Simulation summary

* Ca₃Pt₇Al₂ (#12): HSE06 electronic density of states near the Fermi level (within about 0.4 eV) 0.312 states/eV per atom
* Ir₂I₅Br (#8): HSE06 (remark: doubtful) CBM effective mass 0.80 m_e
* La₃CrAl₃Ge₂ (#157), neutral Cr-on-Al antisite (Cr_Al), 27-atom cell: PBEsol (remark: doubtful) average outward breathing displacement of the defect's nearest neighbours -0.063 Å, maximum host-atom displacement 0.089 Å
* Nb₂FePtSn₂ (#122), neutral vacancy on the Nb sublattice (V_Nb), 24-atom cell: vdW-DF-cx (remark: doubtful: the moment doesn't fit the electron count, so bands are partly filled on this k-mesh) total spin moment per cell 4.569 Bohr magnetons, maximum local spin moment 1.539 Bohr magnetons
* CaMg₄Ge₃ (#123): TM mean atomic volume 21.4 Å3/atom
* SrCa₅SSe₃Te₂ (#8): HSE06 density ρ 3.918 g/cm3, mean NN distance 2.967 Å, lattice parameter along the a axis 18.87 Å, unit-cell parameter b 4.316 Å, lattice parameter c 8.684 Å, lattice angle β of the conventional cell 103.3 deg
* SnPtO4 (Cmmm), (100) surface, 13.1 Å film: LDA E_vac − EF 7.14 eV
* HfAuAg (#107), neutral vacancy on the Ag sublattice (V_Ag), 27-atom cell: r²SCAN+rVV10 electronic density of states near the Fermi level (within about 0.4 eV) 0.468 states/eV per atom
* YPt6Ga (P4/mmm): OFR2 electronic density of states near the Fermi level (within about 0.4 eV) 0.602 states/eV per atom
* LaY2AlC (P4/mmm), neutral La vacancy, 40-atom cell: r²SCAN electronic density of states near the Fermi level (within about 0.4 eV) 0.628 states/eV per atom
* ScNbGe (#129): PBEsol+DMFT largest lasting magnetic moment of any d shell in the paramagnetic regime 0.120 Bohr magnetons, largest instantaneous d-shell moment m_inst 1.723 Bohr magnetons, quasi-particle mass in units of the bare band mass 1.040
* NiGaF6 (R-3), Cd substituting for Ga, 1 in 4: PBEsol electronic density of states near the Fermi level (within about 0.4 eV) 0.261 states/eV per atom, spin polarization near the Fermi level 59.88 %, total spin moment per cell 3 Bohr magnetons, maximum local spin moment 0.761 Bohr magnetons
* Ag₂CdSiS₂Se₂ (#1): MACE-MPA-0 (machine-learned potential) mean atomic volume 24.8 Å3/atom
* MoNi₅ (#65), (100) surface plane, 5.3 Å film: PBEsol E_vac − EF 4.82 eV
* Ba₂MoO₄ (#139), neutral B interstitial defect (Bᵢ), 35-atom cell, from the pure elements: TM (remark: doubtful: it includes the strain energy of another functional's geometry) ΔEf 6.73 eV
* Ga₃Al₅N₇As (#8), Zn replacing Ga (Zn_Ga) (site 1 of 3), 1 in 6: HSE06 (remark: doubtful: the cell isn't fully relaxed) substitutional energy 0.10 eV
* Cd₆Se₅Te (#6), Ga replacing Cd (Ga_Cd) (site 5 of 6), 1 in 12: HSE06 computed maximum bandgap in the neighbourhood of the Fermi energy 0.739 eV, computed gap between the highest occupied and lowest unoccupied levels 0.000 eV
* Na₂CrF₄ (#14), (010) surface plane, 18.7 Å film: r²SCAN maximum local spin moment 3.265 Bohr magnetons
* TaNb₂Al₉ (#12): LDA electronic density of states near the Fermi level (within about 0.4 eV) 0.180 states/eV per atom
* Mg₃CdSn₂O₈ (#12), neutral vacancy on the Mg sublattice (V_Mg) (4-fold site), 28-atom cell: TASK maximum local spin moment 0.413 Bohr magnetons
* Ba2Mg4AgAuSi2 (Amm2): r²SCAN mean bond length at the Ag site for 5-fold coordination 2.848 Å
* SrS₂ (strontium disulfide) (#15), (010) surface plane, 11.2 Å film: r²SCAN+rVV10 computed minimum direct band gap 1.578 eV
* Sr2Pd4GeAs3 (C222), Ba substituting for Sr, 1 in 6: PBEsol substitutional energy 0.05 eV
* HfPd₂Te₆ (#164), Se replacing Te (Se_Te) (site 2 of 3), 1 in 24: HSE06+D3(BJ) electronic density of states near the Fermi level (within about 0.4 eV) 0.358 states/eV per atom
* Co₃Si₂ (#164), Sb replacing Si (Sb_Si), 1 in 12: PBEsol electronic density of states near the Fermi level (within about 0.4 eV) 0.495 states/eV per atom
* Sn₂As₂Te₅ (#164), Bi replacing Te (Bi_Te) (next to 3 As), 1 in 20: optB86b-vdW (remark: doubtful: it includes the strain energy of another functional's geometry) substitutional energy -0.11 eV
* Hg₃Zn₂Te₅ (#160), (11-20) surface plane, 9.0 Å film: HISS computed minimum direct band gap 1.929 eV
* BaCa₄Te₅ (#12), neutral vacancy on the Ca sublattice (V_Ca) (site 2 of 2), 30-atom cell, from the pure elements: PBEsol (remark: doubtful) ΔEf 5.44 eV
* RuGa₂Al₆ (#157), neutral vacancy on the Ga sublattice (V_Ga), 27-atom cell: AM05 electronic density of states near the Fermi level (within about 0.4 eV) 0.361 states/eV per atom
* Ru₂CoNi₂Al₅ (#123), (110) surface plane, 6.2 Å film: SevenNet-l3i5 (machine-learned potential) surface energy 1.90 J m-2
* V₆Ge₂P (#157): HISS electronic density of states near the Fermi level (within about 0.4 eV) 0.614 states/eV per atom
* SrGeN₂ (#14), (001) surface plane, 10.5 Å film: HSE06 electron affinity (EA) 1.34 eV